| compound | symmetry | functional | result |
|---|---|---|---|
| tetragonal La2MnAu3Ge4 | P-4m2 | r²SCAN+SOC | orbital moments (spins along c, La) -0.001 μB; orbital moments (spins along c, Mn) 0.006 μB; orbital moments (spins along a, La) -0.004 μB; orbital moments (spins along a, Mn) 0.014 μB |
| orthorhombic HfFeSi | Pnma | r²SCAN+SOC | orbital moments (spins along b, Hf) -0.032 μB; orbital moments (spins along b, Si) -0.003 μB; orbital moments (spins along a, Hf) -0.031 μB; orbital moments (spins along a, Fe) 0.092 μB; orbital moments (spins along a, Si) -0.001 μB |
| Mn3Ru | Immm | r²SCAN+SOC | orbital moments (spins along a, Ru) 0.001 μB |
| Mn2Pd5Au5 | C2/m | r²SCAN+SOC | orbital moments (spins along [1 0 0.13], Mn) 0.007 μB; orbital moments (spins along b, Mn) 0.014 μB |
| K2CuCrSe4 | Fddd | r²SCAN+SOC | orbital moments (spins along c, Se) 0.009 μB; orbital moments (spins along b, Se) 0.007 μB |
| monoclinic MnCl2·2H2O | C2/m | r²SCAN+SOC | orbital moments (spins along b, Mn) 0.004 μB; orbital moments (spins along [1 0 0.14], Mn) 0.003 μB |
| monoclinic Y2Co2Ga3 | C2/m | r²SCAN+SOC | orbital moments (spins along [−0.12 −0.37 1], Y) 0.000 μB; orbital moments (spins along [−0.12 −0.37 1], Co) 0.063 μB; orbital moments (spins along [1 −0.34 0.80], Y) -0.004 μB; orbital moments (spins along [1 −0.34 0.80], Co) 0.061 μB |
| Fe6Ni5Rh | Cmmm | r²SCAN+SOC | orbital moments (spins along c, Rh) 0.037 μB; orbital moments (spins along a, Rh) 0.036 μB |
| monoclinic CrCoP2 | P2_1/m | r²SCAN+SOC | orbital moments (spins along b, Cr) 0.000 μB; orbital moments (spins along b, Co) 0.020 μB; orbital moments (spins along [203], Cr) -0.004 μB; orbital moments (spins along [203], Co) 0.016 μB |
| tetragonal Sc2FePd9 | P4/mmm | r²SCAN+SOC | orbital moments (spins along c, Fe) 0.060 μB; orbital moments (spins along a, Fe) 0.058 μB |
| tetragonal TiVBi | I4/mmm | r²SCAN+SOC | orbital moments (spins along c, Ti) -0.025 μB |
| monoclinic NaMnP2O7 | P2_1 | r²SCAN+SOC | orbital moments (spins along [1 0 0.93], Mn) -0.018 μB; orbital moments (spins along b, Mn) -0.012 μB |